Task: estimate the mBEEF result for FeNiPd (space group I4mm, tetragonal).
Answer: net spin moment 1.36 Bohr magnetons per atom

Q: What does GGA-PBEsol give for IrMoRhW (space group Pmmm, orthorhombic)?
A: The E_form is -0.26 eV per atom.

Q: What does N12-SX give for Sr3GeO4 (space group Amm2)?
A: The cell volume per atom is 16.5 Å³/atom.

Task: estimate the r²SCAN result for AlAsGaSb (space group R3m, rhombohedral).
Answer: E_form -0.32 eV per atom

Task: estimate the PET-OMat-S (machine-learned potential) result for Al₆NP₅ (space group Pmm2, orthorhombic).
Answer: cell volume per atom 18.8 Å³/atom

Task: estimate the GGA-PBEsol result for Na₂S₂Sr (space group P3̄m1, trigonal) (remark: without LO-TO splitting).
Answer: highest optical phonon frequency at Γ 231 cm⁻¹

Q: What does GGA-PBEsol give for CaO₄Zn₃ (space group P4̄m2, tetragonal)?
A: The Θ_D (elastic) is 320.8 K.

Q: What does LDA give for LaO₄V (space group Pban, orthorhombic)?
A: The theoretical smallest direct gap is 2.541 eV.

Task: estimate the AK13 result for IO₆SrTl (space group P312, trigonal).
Answer: ε_∞ (isotropic average) 3.326 and long-wavelength index of refraction (isotropic average) 1.824

Q: What does SevenNet-l3i5 (machine-learned potential) give for FeLiSSe (space group I2₁2₁2₁, orthorhombic) (remark: not the ground state)?
A: The E_form is -0.59 eV per atom.

Q: What does GGA-PBEsol give for Cu₂V₃ (space group I4/mmm, tetragonal) (at 6 GPa)?
A: The N(E) within ~0.2 eV of E_F is 0.711 states/eV per atom.

Task: estimate the r²SCAN result for Cl₂HgO₂PbSn (space group Cm, monoclinic).
Answer: ε_∞ (isotropic average) 4.914 and long-wavelength index of refraction (isotropic average) 2.217

Task: estimate the GGA-PBEsol result for AlCuRh₂ (space group P4mm, tetragonal).
Answer: cell volume per atom 12.9 Å³/atom

Task: estimate the GGA-PBEsol result for CN₄Ta₄V (space group P3m1, trigonal).
Answer: cell volume per atom 10.3 Å³/atom

Q: What does LDA give for ISeY (space group Pmmn, orthorhombic) ((001)-plane biaxial strain: -3%, cell clamped out of plane)?
A: The theoretical electronic band gap is 1.56 eV.

Q: What does PET-OMAD-S (machine-learned potential) give for B₄TiW₃ (space group Pmm2, orthorhombic) (remark: without LO-TO splitting)?
A: The highest optical phonon frequency at Γ is 669 cm⁻¹.